Simulation summary

MACE-MPA-0 (machine-learned potential) predicts that CoPdAg2In (P3m1) ((0001) in-plane biaxial strain of +0.8%) has a lowest ω_opt(Γ) (< 0 if imaginary) of 67.64 cm⁻¹.
GGA-PBEsol gives ordered Sc0.5In0.25Al0.25N (C2/m) (uniaxial strain ∥ [100]: -0.8%) a lowest ω_opt(Γ) (< 0 if imaginary) of 153.3 cm⁻¹.
r²SCAN gives ordered BaRhSi1.5Ge1.5 (C2) ([001] axis strained by -2.25%, remaining dimensions unchanged) a lowest ω_opt(Γ) (< 0 if imaginary) of 81.03 cm⁻¹.
PET-OMat-S (machine-learned potential) gives Mo2Si3C5 (R3m) a lowest ω_opt(Γ) (< 0 if imaginary) of 61.13 cm⁻¹.
GGA-PBEsol gives LiSr4B3N6 (Im-3m) a lowest ω_opt(Γ) (< 0 if imaginary) of 51.65 cm⁻¹.
r²SCAN predicts that Zn2CdTe3 (Cmc21) has a lowest ω_opt(Γ) (< 0 if imaginary) of 36.35 cm⁻¹.
r²SCAN gives CdBe4S4Se (R3m) a lowest ω_opt(Γ) (< 0 if imaginary) of 44.12 cm⁻¹.
r2SCAN+D4 gives Rb2Li2ThO4 (C2/m) a lowest ω_opt(Γ) (< 0 if imaginary) of 52.24 cm⁻¹, a mean electronic dielectric constant ε∞ of 3.088 and an orientationally averaged refractive index in the long-wavelength limit of 1.757.
r²SCAN gives cubic cadmium peroxide (Pa-3) a lowest ω_opt(Γ) (< 0 if imaginary) of 80.46 cm⁻¹, an average κL at 300 K of 10.02 W/m-K and an average lattice thermal conductivity of the isotopically pure crystal at 300 K of 10.21 W/m-K.
PET-MAD-S 1.6 (machine-learned potential) gives Ag5In (R32) a lowest ω_opt(Γ) (< 0 if imaginary) of 64.29 cm⁻¹.
PET-MAD-S 1.6 (machine-learned potential) predicts that ordered Ta1.5Nb2.5Pt (Amm2) (strained +1.2% in shear between [010] and [100]) has a lowest ω_opt(Γ) (< 0 if imaginary) of 28.42 cm⁻¹.
r²SCAN gives ScRh2NiB (P4/mmm) ((110) in-plane biaxial strain of +1.5%) a lowest ω_opt(Γ) (< 0 if imaginary) of 97.35 cm⁻¹.